Computed values

Sn$_{2}$SeS$_{3}$ (space group No. 166) ((0001) in-plane biaxial strain of +2.4%, no out-of-plane cell relaxation) was studied in LDA, where its calculated band gap E$_{g}$ equals 0.62 eV. zinc-blende CdSe (space group No. 216) (uniaxial [110] strain of -1%) was studied in PBEsol on HSE06 bands+SOC, where its electron mobility averaged over all directions at 300 K equals 773.3 cm2/V·s, its electron mobility parallel to the applied stress at 300 K equals 771.1 cm2/V·s, its electron mobility μ$_{e}$ at 300 K averaged over directions normal to the stress axis equals 774.4 cm2/V·s, its μ$_{p}$ at 300 K (isotropic average) equals 50.95 cm2/V·s, its longitudinal hole mobility μ$_{h}$ (along the stress, T = 300 K) equals 69.50 cm2/V·s and its μ$_{p}$ (⊥ stress, avg., 300 K) equals 41.68 cm2/V·s. Experimentally, unstrained CdSe (zincblende, F-43m) has a hole mobility of 10 cm²/(V s) (intrinsic). Experimentally, unstrained CdSe (β, F-43m) has an electron mobility of 500 cm²/(V s) (single crystal, 300 K, largest measured, nearly pure). Within r²SCAN+SOC, NiB$_{2}$ (space group No. 194) is found to have a DOS near E$_{F}$ (about ±0.2 eV) of 0.402 states/eV per atom. AlBN2 (space group Pmn21) was studied in r2SCAN, where its arithmetic mean of the Voigt and Reuss shear moduli equals 174.9 GPa, its modulus of elasticity (Hill average) equals 430.2 GPa, its Poisson's ratio ν$_{H}$ in the Hill approximation equals 0.230, its H$_{V}$ (empirical estimate) equals 26.41 GPa and its longitudinal sound velocity v$_{l}$ (polycrystalline) equals 12.10 km/s.